DFT results

Calculations on Te4Bi3AsSe2 [Cm] with HSE06+D3(BJ) yield a heat of formation of -0.24 eV per atom.
With r2SCAN, we obtain for Cu3Pd [Cmcm] a heat of formation of -0.06 eV per atom.
With MACE-MPA-0 (machine-learned potential), we obtain for TiZrCu2 [P4mm] a heat of formation of -0.14 eV per atom.
Calculations on K2Sr2AsPO8 [Amm2] with r2SCAN yield a heat of formation of -2.56 eV per atom.
Calculations on GaNiP [F-43m] with LDA yield a heat of formation of -0.35 eV per atom.
Calculations on AlB4N5 [I-4m2] with PBEsol yield a heat of formation of -1.22 eV per atom.
Calculations on In4S4TeSe [Imm2] with HSE06 (remark: doubtful: it includes the strain energy of another functional's geometry) yield a heat of formation of -0.61 eV per atom.
Calculations on InGa5NPBi4 [Pmm2] with SG4 yield a heat of formation of 0.07 eV per atom.
Calculations on WZr2Ge2Si4 [C222] with BEEF-vdW yield a heat of formation of -0.36 eV per atom.
Calculations on In2ZnLi2Se4S [Cm] with PET-OMat-S (machine-learned potential) yield a heat of formation of -0.86 eV per atom.
With MS0, we obtain for Ga4P2BiSb [P-4m2] a heat of formation of -0.14 eV per atom.
Calculations on InCu2Ca [Fm-3m] with r2SCAN yield a heat of formation of -0.14 eV per atom.
With vdW-DF-C09, we obtain for GaInCu2O4 [P2/m] a heat of formation of -1.32 eV per atom.
With r2SCAN, we obtain for NiPt2Ta [I4/mmm] a heat of formation of -0.69 eV per atom.
Calculations on Al4Ga4TeSe7 [P3m1] with r2SCAN+D3(BJ)-ATM yield a heat of formation of -0.71 eV per atom.
With RPA@r2SCAN, we obtain for ZrSiO4 [I-4m2] a heat of formation of -3.06 eV per atom. In experiments on ZrSiO4 (phase not stated), the formation enthalpy is -2022.1 kJ/mol (298 K).
With PBEsol, we obtain for AlGa2MgCa [I-4m2] a heat of formation of -0.37 eV per atom.
Calculations on AlBNP [Pmm2] with HSE06 yield a heat of formation of -0.35 eV per atom.
Calculations on AlMgBa [I4/mmm] with optB88-vdW yield a heat of formation of -0.20 eV per atom.
Calculations on TiCu2Al [P63/mmc] with r2SCAN yield a heat of formation of -0.29 eV per atom.
Calculations on Rh2FeMn3 [P4/mmm] with LAK (remark: doubtful: it includes the strain energy of another functional's geometry) yield a heat of formation of -0.25 eV per atom.
Calculations on Zn3Cu2Sc3 [P-62m] with rev-vdW-DF2 (remark: doubtful: it includes the strain energy of another functional's geometry) yield a heat of formation of -0.32 eV per atom.
Calculations on GaHfGe [Imma] with HSE06 yield a heat of formation of -0.12 eV per atom.
Calculations on NiRh2Co [I-4m2] with PBEsol yield a heat of formation of 0.06 eV per atom.